Calculated properties

crystal; space group; system; method; remark; result
hexagonal titanium diboride; P6/mmm, #191; solute V atoms, element-rich limits at μ_i = μ_i(pure element) or where a vacancy formation energy reaches zero, other compounds neglected; RPBE on r2SCAN geometries; "the same calculation in r2SCAN missed its lab check; may not be converged with the cell's size; this route is in doubt"; "Ti-rich equilibrium activation enthalpy of diffusion via V_Ti, with its most stable site as the zero of energy 10.55 eV; Q (V_Ti mechanism, equilibrium, B-rich, from the most stable site) 7.45 eV"
orthorhombic titanium monosilicide; Pnma, #62; solute Ir atoms, element-rich limits at μ_i = μ_i(pure element) or where a vacancy formation energy reaches zero, other compounds neglected; PBEsol on r2SCAN geometries; the same calculation in r2SCAN missed its lab check; "Ti-rich equilibrium activation enthalpy of diffusion via V_Ti, with its most stable site as the zero of energy 8.66 eV; Q (V_Ti mechanism, equilibrium, Si-rich, from the most stable site) 4.51 eV"